DFT results

Sn$_{4}$S$_{4}$Se$_{3}$Te (space group P3m1) was studied in r2SCAN+rVV10, where its density of electronic states g(E) within roughly 0.4 eV on either side of the Fermi level equals 0.159 states/eV per atom.
NbAg$_{4}$ (space group C2/m) was studied in r²SCAN, where its density of electronic states g(E) within roughly 0.4 eV on either side of the Fermi level equals 0.741 states/eV per atom.
Ti$_{2}$TaSn (space group P4$_{2}$/mmc) was studied in HSE06, where its density of electronic states g(E) within roughly 0.4 eV on either side of the Fermi level equals 1.129 states/eV per atom.
Within HISS, TaNbNi$_{2}$Si$_{2}$ (space group Pmn2$_{1}$) is found to have a density of electronic states g(E) within roughly 0.4 eV on either side of the Fermi level of 0.359 states/eV per atom.
W3NbSi8 (space group Cmmm) was studied in rev-vdW-DF2, where its density of electronic states g(E) within roughly 0.4 eV on either side of the Fermi level equals 0.214 states/eV per atom.
Within OFR2, AuCu3-type PuAl$_{3}$ is found to have a density of electronic states g(E) within roughly 0.4 eV on either side of the Fermi level of 1.030 states/eV per atom and a largest on-site spin moment of 5.098 Bohr magnetons.
Within AM05, Sc$_{5}$Hf$_{3}$N$_{8}$ (space group R$\bar{3}$m) is found to have a density of electronic states g(E) within roughly 0.4 eV on either side of the Fermi level of 0.201 states/eV per atom.
In$_{5}$MnPt$_{6}$ (space group Immm) was studied in r²SCAN, where its density of electronic states g(E) within roughly 0.4 eV on either side of the Fermi level equals 0.361 states/eV per atom, its spin polarization around the Fermi energy equals -3.43 % and its largest on-site spin moment equals 4.275 Bohr magnetons.
Ti$_{3}$GaC$_{2}$ MAX phase was studied in r2SCAN-L, where its density of electronic states g(E) within roughly 0.4 eV on either side of the Fermi level equals 0.301 states/eV per atom.
Within r²SCAN, Pt$_{3}$AuAs$_{8}$ (space group R$\bar{3}$) is found to have a density of electronic states g(E) within roughly 0.4 eV on either side of the Fermi level of 0.295 states/eV per atom.
FeNbF6 (space group Fm-3m) (spins alternating (111) planes) was studied in PBEsol, where its density of electronic states g(E) within roughly 0.4 eV on either side of the Fermi level equals 0.752 states/eV per atom, its largest on-site spin moment equals 3.417 Bohr magnetons and its E − E$_{FM}$ (reference started ferromagnetic) equals 123.3 meV per Fe atom.
ordered Ta$_{0.5}$Nb$_{0.5}$Ir$_{5}$ (space group C2/m) was studied in LDA, where its density of electronic states g(E) within roughly 0.4 eV on either side of the Fermi level equals 0.692 states/eV per atom.
Within vdW-DF2, Sc$_{2}$CrPt$_{9}$ (space group P4/mmm) is found to have a density of electronic states g(E) within roughly 0.4 eV on either side of the Fermi level of 0.835 states/eV per atom, a spin polarization around the Fermi energy of 30.33 % and a largest on-site spin moment of 2.658 Bohr magnetons.
Within r²SCAN, InSn$_{2}$Sb$_{3}$ (space group Cmcm) is found to have a density of electronic states g(E) within roughly 0.4 eV on either side of the Fermi level of 0.481 states/eV per atom.
Sn$_{5}$Ge$_{6}$C (space group P3m1) was studied in PBEsol, where its density of electronic states g(E) within roughly 0.4 eV on either side of the Fermi level equals 0.194 states/eV per atom.
Pt$_{3}$Pd$_{4}$Ge$_{4}$ (space group P3m1) was studied in r²SCAN, where its density of electronic states g(E) within roughly 0.4 eV on either side of the Fermi level equals 0.283 states/eV per atom.
Cr$_{2}$Te$_{2}$BrI (space group Pmm2) (AFM, alternating (010) planes) was studied in rev-vdW-DF2, where its density of electronic states g(E) within roughly 0.4 eV on either side of the Fermi level equals 0.292 states/eV per atom, its largest on-site spin moment equals 3.025 Bohr magnetons and its total energy with respect to the ferromagnetically initialized calculation equals 71.94 meV per Cr atom.
Within r²SCAN, Al$_{3}$B$_{3}$N$_{5}$Sb (space group Cm) (remark: doubtful: the k-mesh, or the interpolation on it, may be too coarse) is found to have a density of electronic states g(E) within roughly 0.4 eV on either side of the Fermi level of 0.138 states/eV per atom.
CrTa$_{4}$NbB$_{6}$ (space group P2/m) was studied in OFR2, where its density of electronic states g(E) within roughly 0.4 eV on either side of the Fermi level equals 0.297 states/eV per atom.
Within r²SCAN, Ca$_{4}$Ir$_{2}$RhPtN$_{4}$ (space group Fmmm) is found to have a density of electronic states g(E) within roughly 0.4 eV on either side of the Fermi level of 0.323 states/eV per atom.
NbMn$_{2}$Ga (space group Fm$\bar{3}$m) (ferromagnetic) was studied in PBEsol, where its density of electronic states g(E) within roughly 0.4 eV on either side of the Fermi level equals 0.771 states/eV per atom, its spin polarization around the Fermi energy equals -74.03 % and its largest on-site spin moment equals 1.155 Bohr magnetons.
Within HSE12s, MnPd$_{8}$ (space group I4/mmm) (AFM, alternating (001) planes) is found to have a density of electronic states g(E) within roughly 0.4 eV on either side of the Fermi level of 0.588 states/eV per atom and a largest on-site spin moment of 4.540 Bohr magnetons.
Within r²SCAN, Zr$_{10}$NbW (space group P$\bar{1}$) is found to have a density of electronic states g(E) within roughly 0.4 eV on either side of the Fermi level of 1.319 states/eV per atom.
IrPdNi4Ge4Si2 (space group I4mm) (+2.4% biaxial strain in the (100) plane) was studied in HSE06, where its density of electronic states g(E) within roughly 0.4 eV on either side of the Fermi level equals 0.342 states/eV per atom, its strain energy per atom equals 11.61 meV per atom and its mean in-plane stress (negative in compression) equals 5.556 GPa.